Simulation summary

Q: What does HISS give for O(N)–H(i) in wurtzite GaN (net spin 0 μB at charge +2 and 1 μB at charge +1, in a metastable form at charge +2) (remark: one charge is never the lowest (negative U); the pair isn't bound at some charges; from an extrapolated curve; such values missed their lab check)?
A: The energy released on relaxing charge state +1 from the equilibrium geometry of charge state +2 to its own is 1.25 eV and the dimensionless Huang–Rhys coupling constant S for the defect relaxing in charge state +1 from its charge +2 geometry is 41.

Task: estimate the DD-r2SCAN result for Re on Al's site in wurtzite AlN (space group P63mc) (net spin 0 μB at charge +4 and 1 μB at charge +3) (remark: an unsure charge correction; such values missed their lab check).
Answer: energy released on relaxing charge state +4 from the equilibrium geometry of charge state +3 to its own 0.78 eV, dimensionless Huang–Rhys coupling constant S for the defect relaxing in charge state +4 from its charge +3 geometry 12, effective vibrational quantum ħΩ at charge +4 along the generalized coordinate Q between charge states +4 and +3 59 meV, energy released on relaxing charge state +3 from the equilibrium geometry of charge state +4 to its own 0.81 eV, dimensionless Huang–Rhys coupling constant S for the defect relaxing in charge state +3 from its charge +4 geometry 12 and effective vibrational quantum ħΩ at charge +3 along the generalized coordinate Q between charge states +4 and +3 60 meV